crystal  symmetry  theory  result
C2H10CrN2O4  P212121  r2SCAN+U+rVV10  mean Bader basin volume (N) 13.4 Å³; mean Bader basin volume (H) 3.8 Å³; mean Bader basin volume (Cr) 7.4 Å³; mean Bader basin volume (C) 7.7 Å³; mean Bader basin volume (O) 18.4 Å³
tetragonal Pd12Mn3Si  #123  r2SCAN  mean Bader basin volume (Mn) 10.9 Å³; mean Bader basin volume (Pd) 15.8 Å³; mean Bader basin volume (Si) 12.1 Å³
monoclinic Pu2TlLiTe4  #8  r2SCAN+rVV10  mean Bader basin volume (Li) 3.7 Å³; mean Bader basin volume (Tl) 32.5 Å³; mean Bader basin volume (Pu) 23.5 Å³; mean Bader basin volume (Te) 45.3 Å³
hexagonal Ca3BaSe4  #194  r2SCAN+rVV10  mean Bader basin volume (Ba) 27.7 Å³; mean Bader basin volume (Ca) 14.0 Å³; mean Bader basin volume (Se) 38.6 Å³
hexagonal La5Ge3Se  #193  r2SCAN  mean Bader basin volume (La) 24.9 Å³; mean Bader basin volume (Ge) 36.8 Å³; mean Bader basin volume (Se) 27.3 Å³
rhombohedral MoBi6O12  #148  r2SCAN  mean Bader basin volume (Bi) 19.0 Å³; mean Bader basin volume (Mo) 8.7 Å³; mean Bader basin volume (O) 14.2 Å³
tetragonal Cu3Pd2  #123  r2SCAN  mean Bader basin volume (Pd) 15.6 Å³; mean Bader basin volume (Cu) 11.1 Å³
monoclinic TlCsGeOS2  #12  r2SCAN+rVV10  mean Bader basin volume (Cs) 37.2 Å³; mean Bader basin volume (Tl) 31.6 Å³; mean Bader basin volume (Ge) 11.0 Å³; mean Bader basin volume (O) 17.2 Å³; mean Bader basin volume (S) 33.8 Å³
hexagonal SnMgLa  #194  r2SCAN  mean Bader basin volume (La) 26.8 Å³; mean Bader basin volume (Mg) 11.8 Å³; mean Bader basin volume (Sn) 47.7 Å³
stannite-type copper magnesium tin selenide  -  r2SCAN  mean Bader basin volume (Cu) 15.6 Å³; mean Bader basin volume (Mg) 7.0 Å³; mean Bader basin volume (Sn) 21.9 Å³; mean Bader basin volume (Se) 33.0 Å³
tetragonal Fe2Sr3O4Cl2  #139  r2SCAN+U  mean Bader basin volume (Sr) 16.6 Å³; mean Bader basin volume (Fe) 11.5 Å³; mean Bader basin volume (O) 13.5 Å³; mean Bader basin volume (Cl) 28.3 Å³
trigonal Ru2W3V4  #164  r2SCAN  mean Bader basin volume (V) 9.7 Å³; mean Bader basin volume (W) 17.4 Å³; mean Bader basin volume (Ru) 17.9 Å³
tetragonal Ga4AuAg4  #139  r2SCAN  mean Bader basin volume (Ag) 17.2 Å³; mean Bader basin volume (Au) 20.4 Å³; mean Bader basin volume (Ga) 16.1 Å³
monoclinic Sn2MnBiTe5  #4  r2SCAN+rVV10  mean Bader basin volume (Bi) 28.5 Å³; mean Bader basin volume (Mn) 14.5 Å³; mean Bader basin volume (Sn) 28.1 Å³; mean Bader basin volume (Te) 37.2 Å³
tetragonal CuPdNb  #107  r2SCAN  mean Bader basin volume (Nb) 14.6 Å³; mean Bader basin volume (Pd) 16.6 Å³; mean Bader basin volume (Cu) 12.9 Å³
tetragonal Rh4BaSb2O12  #87  r2SCAN  mean Bader basin volume (Ba) 26.4 Å³; mean Bader basin volume (Rh) 11.7 Å³; mean Bader basin volume (Sb) 9.5 Å³; mean Bader basin volume (O) 12.2 Å³
monoclinic Sn3GaSr  #12  r2SCAN  mean Bader basin volume (Sr) 20.8 Å³; mean Bader basin volume (Ga) 24.1 Å³; mean Bader basin volume (Sn) 31.5 Å³
tetragonal SnCuPd  #107  r2SCAN  mean Bader basin volume (Pd) 17.7 Å³; mean Bader basin volume (Cu) 12.8 Å³; mean Bader basin volume (Sn) 17.7 Å³
cubic AuCu4Sb  #216  r2SCAN  mean Bader basin volume (Cu) 11.8 Å³; mean Bader basin volume (Au) 19.4 Å³; mean Bader basin volume (Sb) 19.6 Å³
Hf3Co2Ir  P4/mmm  r2SCAN  mean Bader basin volume (Hf) 13.6 Å³; mean Bader basin volume (Co) 17.7 Å³; mean Bader basin volume (Ir) 22.7 Å³
half-Heusler MnIrSb  F-43m  r2SCAN  mean Bader basin volume (Mn) 12.3 Å³; mean Bader basin volume (Ir) 23.3 Å³; mean Bader basin volume (Sb) 21.5 Å³
NiAuSb4  P21/c  r2SCAN  mean Bader basin volume (Ni) 14.2 Å³; mean Bader basin volume (Au) 23.4 Å³; mean Bader basin volume (Sb) 24.8 Å³
orthorhombic PuPdKS3  #63  r2SCAN  mean Bader basin volume (K) 21.5 Å³; mean Bader basin volume (Pd) 19.4 Å³; mean Bader basin volume (Pu) 18.6 Å³; mean Bader basin volume (S) 28.5 Å³
BaCaCu2  Amm2  r2SCAN  mean Bader basin volume (Ba) 32.5 Å³; mean Bader basin volume (Ca) 19.0 Å³; mean Bader basin volume (Cu) 31.3 Å³
Cs4MnBr6  R-3c  r2SCAN+U+rVV10  mean Bader basin volume (Cs) 38.7 Å³; mean Bader basin volume (Mn) 12.8 Å³; mean Bader basin volume (Br) 40.7 Å³
orthorhombic AuYSi2  #63  r2SCAN  mean Bader basin volume (Y) 16.0 Å³; mean Bader basin volume (Au) 21.7 Å³; mean Bader basin volume (Si) 18.7 Å³
rhombohedral Hf3CdRb2O8  #160  r2SCAN  mean Bader basin volume (Rb) 27.4 Å³; mean Bader basin volume (Cd) 15.4 Å³; mean Bader basin volume (Hf) 10.3 Å³; mean Bader basin volume (O) 16.4 Å³
monoclinic LiNaTeS3  #11  r2SCAN  mean Bader basin volume (Na) 9.3 Å³; mean Bader basin volume (Li) 3.7 Å³; mean Bader basin volume (Te) 20.0 Å³; mean Bader basin volume (S) 33.8 Å³
monoclinic Bi2InAg2  #11  r2SCAN+rVV10  mean Bader basin volume (Ag) 20.5 Å³; mean Bader basin volume (In) 22.6 Å³; mean Bader basin volume (Bi) 30.5 Å³
orthorhombic Ir5CrV2  #55  r2SCAN  mean Bader basin volume (V) 8.7 Å³; mean Bader basin volume (Cr) 9.6 Å³; mean Bader basin volume (Ir) 16.6 Å³
monoclinic FeLi7N4  #11  r2SCAN  mean Bader basin volume (Li) 3.0 Å³; mean Bader basin volume (Fe) 9.1 Å³; mean Bader basin volume (N) 19.3 Å³
4H-zinc selenide  #186  r2SCAN  mean Bader basin volume (Zn) 14.6 Å³; mean Bader basin volume (Se) 30.9 Å³